Ta4N5 (I4/m), Sb substituting for Ta, 25% Sb by GGA-PBEsol => DOS within ~0.4 eV of EF 0.280 states/eV per atom
hexagonal Nb2CuAl3 (P6_3/mmc), palladium replacing copper (Pd_Cu), dopant: Pd, 16.7% by HSE => DOS within ~0.4 eV of EF 0.245 states/eV per atom
orthorhombic La2AlSi (Pmc2_1) by r²SCAN => DOS within ~0.4 eV of EF 0.831 states/eV per atom
Mg3IrZn8 (P3m1), neutral Zn-on-Mg antisite (next to 1 Ir, 3 Mg and 12 Zn), 36-atom cell by LDA => DOS within ~0.4 eV of EF 0.264 states/eV per atom
Ir3PtGa4 (P4/mmm), Hg substituting for Ga (14-fold site), 1 in 16 by r²SCAN => DOS within ~0.4 eV of EF 0.249 states/eV per atom
monoclinic PdAgS4 (P2/c), neutral palladium vacancy (V_Pd), 24-site supercell by HSE (remark: doubtful: the cell's symmetry or starting geometry may have kept it from a lower structure) => DOS within ~0.4 eV of EF 0.374 states/eV per atom
HfTa4C3N (Cm) by SG4 => DOS within ~0.4 eV of EF 0.399 states/eV per atom, alloy formation enthalpy from the I4/m parent compounds HfTa4N4 and HfTa4C4 -2.106 meV/atom
rhombohedral Sc4RhCo2Zn (R-3m), iridium replacing cobalt (Ir_Co), dopant: Ir, 25% by LDA => DOS within ~0.4 eV of EF 0.601 states/eV per atom, net magnetic moment of the simulation cell (spin only) 0.001 Bohr magnetons, maximum local spin moment 0.000 Bohr magnetons
cubic MnPdCu4 (F-43m), magnesium replacing manganese (Mg_Mn), 1-in-4 replacement by GGA-PBEsol => DOS within ~0.4 eV of EF 0.453 states/eV per atom, DOS spin polarization near EF -15.06 %, net magnetic moment of the simulation cell (spin only) 12.8 Bohr magnetons, maximum local spin moment 3.982 Bohr magnetons
magnetite (Fe3O4) (Fd-3m), C substituting for O, 1 in 16 by GGA-PBEsol => DOS within ~0.4 eV of EF 0.844 states/eV per atom, DOS spin polarization near EF -78.65 %, net magnetic moment of the simulation cell (spin only) 24 Bohr magnetons, maximum local spin moment 3.187 Bohr magnetons
Pt3In (C2/m) by r2SCAN-L => DOS within ~0.4 eV of EF 0.606 states/eV per atom
YZrPSe (R3m) by v2-sregTM => DOS within ~0.4 eV of EF 0.344 states/eV per atom
monoclinic Rh3IrGe4 (Pm), neutral rhodium-on-germanium antisite defect (Rh_Ge) (site 4 of 4), 32-site supercell by HSE12s => DOS within ~0.4 eV of EF 0.350 states/eV per atom
rhombohedral TiNb2Ru4Al (R-3m), lead replacing aluminum (Pb_Al), 1-in-4 replacement by N12 => DOS within ~0.4 eV of EF 0.778 states/eV per atom
trigonal Ti2Pt3S5Se5 (P3m1) by r²SCAN => DOS within ~0.4 eV of EF 0.230 states/eV per atom
cubic LaAg4Zn (F-43m) by GGA-PBEsol => DOS within ~0.4 eV of EF 0.462 states/eV per atom
rhombohedral K4HfTi3S8 (R-3m) by GGA-PBEsol => DOS within ~0.4 eV of EF 0.563 states/eV per atom, alloy formation enthalpy from the R-3m parent compounds KHfS2 and KTiS2 -5.064 meV/atom
tetragonal TiAu3Zn2 (P4/mmm), copper replacing zinc (Cu_Zn), 1-in-8 replacement by r²SCAN => DOS within ~0.4 eV of EF 0.430 states/eV per atom, DOS spin polarization near EF 15.10 %, net magnetic moment of the simulation cell (spin only) 4.178 Bohr magnetons, maximum local spin moment 0.872 Bohr magnetons
monoclinic Hf3Pt4Si4 (C2/m) by LDA => DOS within ~0.4 eV of EF 0.322 states/eV per atom
Ti3Ru2Fe (P4/mmm), Mn substituting for Ru, 12.5% Mn by HSE (remark: doubtful: the average over energy may be far from the value at the Fermi level itself, and can even change the other way) => DOS within ~0.4 eV of EF 0.157 states/eV per atom
InB3P2As2 (Amm2) by r2SCAN+SOC => DOS within ~0.4 eV of EF 0.037 states/eV per atom
triclinic CaAg11Zn (P-1), neutral silver vacancy (V_Ag) (next to 9 Ag, 2 Ca and 1 Zn), 26-site supercell by BEEF-vdW => DOS within ~0.4 eV of EF 0.315 states/eV per atom
triclinic Ag3Zn4Al4 (P-1), neutral zinc-on-aluminum antisite defect (Zn_Al) (next to 4 Ag, 3 Al and 5 Zn), 33-site supercell by r²SCAN => DOS within ~0.4 eV of EF 0.292 states/eV per atom
cubic Cu5Sn (F-43m) by LAK => DOS within ~0.4 eV of EF 0.374 states/eV per atom